First-principles data

Compound & Symmetry & System & Method & Work function Φ [eV] \\
\hline
LiNi2Si(1 1 0) & Fm-3m & 7.7 Å thick & optB88-vdW & 3.98 \\